Within PBEsol, a neutral Ga interstitial (Gaᵢ) in BGaP₂ in Pmc2₁ (32-site supercell, all Δμ = 0 relative to the elemental phases) (remark: doubtful) is found to have a formation energy of 3.45 eV.

Within optB88-vdW, a neutral Sc vacancy (14-fold site) in Sc3PdAg2 in P4/mmm (24-atom cell, from the pure elements) (remark: doubtful: it includes the strain energy of another functional's geometry) is found to have a formation energy of 1.84 eV.

Within LAK, a neutral Hf-on-Mg antisite in MgHfPd2 in P63/mmc (32-atom cell, from the pure elements) (remark: doubtful: it includes the strain energy of another functional's geometry) is found to have a formation energy of 0.64 eV.

Within PBEsol, a neutral C interstitial (Cᵢ) in MgNi in P6₃/mmc (36-site supercell, μ_Ni at the Ni-rich limit) is found to have a formation energy of 0.86 eV.

Within LDA, a neutral Co vacancy defect (Vac_Co) in CoMoP₂ in P6₃/mmc (32-site supercell, all Δμ = 0 relative to the elemental phases) (remark: doubtful: it includes the strain energy of another functional's geometry) is found to have a formation energy of 1.58 eV.

Within PBEsol, a neutral Li interstitial (Liᵢ) in HfO₆Ti₂ in P1 (36-site supercell, all Δμ = 0 relative to the elemental phases) is found to have a formation energy of -2.14 eV.

A neutral Pb vacancy defect (Vac_Pb) (site 3 of 4) in Pb₇Se₈Sn in P1̄ (32-site supercell, all Δμ = 0 relative to the elemental phases) was studied in AM05 (remark: doubtful: it includes the strain energy of another functional's geometry), where its formation energy equals 1.84 eV.

Within PBEsol, a neutral In vacancy defect (Vac_In) (12-fold site) in In₅NiY₃ in P31m (27-site supercell, all Δμ = 0 relative to the elemental phases) is found to have a formation energy of 1.92 eV.

Within LDA, a neutral Ir-on-Sn antisite in TiMnIrSn in F-43m (32-atom cell, from the pure elements) (remark: doubtful: it includes the strain energy of another functional's geometry) is found to have a formation energy of 1.69 eV.

Within r²SCAN+rVV10, a neutral Sc vacancy defect (Vac_Sc) in Pt₂ScZn in I4/mmm (32-site supercell, all Δμ = 0 relative to the elemental phases) is found to have a formation energy of 3.73 eV.

A neutral Ca vacancy defect (Vac_Ca) (site 2 of 2) in Ca₃Ga₄Pt₄ in I4̄2m (33-site supercell, all Δμ = 0 relative to the elemental phases) was studied in vdW-DF3-opt2 (remark: doubtful: it includes the strain energy of another functional's geometry), where its formation energy equals 2.48 eV.

Within AM05, a neutral O interstitial in CsRbPdSe2 in Imm2 (35-atom cell, from the pure elements) (remark: doubtful: it includes the strain energy of another functional's geometry) is found to have a formation energy of -0.87 eV.

A neutral I vacancy (site 2 of 2) in a sheet of ZrI2 (36-atom cell, I-rich) was studied in PBEsol, where its formation energy equals 3.23 eV.

A neutral Ge-on-Pt antisite in HfPtGe in Pnma (24-atom cell, from the pure elements) was studied in r2SCAN, where its formation energy equals 3.06 eV.

A neutral Pt vacancy defect (Vac_Pt) in C₂PtTi₃ in P6₃/mmc (48-site supercell, all Δμ = 0 relative to the elemental phases) was studied in rev-vdW-DF2 (remark: doubtful: it includes the strain energy of another functional's geometry), where its formation energy equals 2.41 eV.

A neutral Te vacancy defect (Vac_Te) (site 2 of 2) in Se₄Ta₂Te₂W in P3m1 (36-site supercell, all Δμ = 0 relative to the elemental phases) was studied in r²SCAN+rVV10 (remark: doubtful: the cells may differ in a second way, such as a distortion that only some of them made, so their differences needn't come from the stated change), where its formation energy equals 2.39 eV.